| Formula | Space group | Functional | Result |
|---|---|---|---|
| trigonal BaRhTaO6 | P312, no. 149 | r2SCAN shifted to the HSE06 gap | index of refraction n for 589 nm light 1.41 |
| triclinic Cu2TeCl2 | P-1, no. 2 | r2SCAN+rVV10 shifted to the HSE06 gap | index of refraction n for 589 nm light 2.48 |
| orthorhombic Fr2PdPo2 | Immm, no. 71 | r2SCAN+rVV10 shifted to the HSE06 gap | index of refraction n for 589 nm light 2.86 |
| monoclinic Na3Ca2RhO6 | C2/m, no. 12 | r2SCAN shifted to the HSE06 gap | index of refraction n for 589 nm light 1.47 |
| Ag5Bi2F12 | C2/m | r2SCAN shifted to the HSE06 gap | index of refraction n for 589 nm light 1.24 |
| rhombohedral RbCeSeS | R3m, no. 160 | r2SCAN+rVV10 shifted to the HSE06 gap | index of refraction at 589 nm for light polarized perpendicular to the c-axis 2.13; refractive index n_c at 589 nm 2.01 |
| Rb2LiHg3F12 | R-3 | r2SCAN shifted to the HSE06 gap | index of refraction at 589 nm for light polarized perpendicular to the c-axis 1.78; refractive index n_c at 589 nm 1.88 |
| orthorhombic Ba3O2(AsO4) | Cmc21, no. 36 | r2SCAN shifted to the HSE06 gap | index of refraction n for 589 nm light 1.46 |